Calculated properties

At the r2SCAN+rVV10 level, Ba2SiTe4 (P21/m, No. 11) shows a shear modulus of 12 GPa and a Young's modulus of 31 GPa.
At the r2SCAN level, Sn3Co2Fe (Pmma, No. 51) shows a shear modulus of 53 GPa and a Young's modulus of 135 GPa.
At the r2SCAN+rVV10 level, CoSbS (P213, No. 198) shows a shear modulus of 96 GPa and a Young's modulus of 229 GPa.
According to r2SCAN+U, Cr6O11 (P-1, No. 2) has a shear modulus of 115 GPa and a Young's modulus of 295 GPa.
According to r2SCAN, SrCu2In2 (C2/m) has a shear modulus of 23 GPa and a Young's modulus of 60 GPa.
According to r2SCAN, CdSeO4 (F-43m, No. 216) has a shear modulus of 2 GPa and a Young's modulus of 5 GPa.
According to r2SCAN, Ca3Li4Si2N6 (C2/m, No. 12) has a shear modulus of 78 GPa and a Young's modulus of 188 GPa.
According to r2SCAN, Ga5Co4Fe (P4/mmm, No. 123) has a shear modulus of 86 GPa and a Young's modulus of 220 GPa.
According to r2SCAN, ErMnAl (Imma) has a shear modulus of 54 GPa and a Young's modulus of 131 GPa.
According to r2SCAN+rVV10, hexagonal GeSb2Te4 (R-3m) has a shear modulus of 24.2 GPa and a Young's modulus of 58.7 GPa.
At the r2SCAN+rVV10 level, HgAg2GeSe4 (P1, No. 1) shows a shear modulus of 13 GPa and a Young's modulus of 36 GPa.
At the r2SCAN level, TaBaO3 (Pm-3m, No. 221) shows a shear modulus of 101 GPa and a Young's modulus of 258 GPa.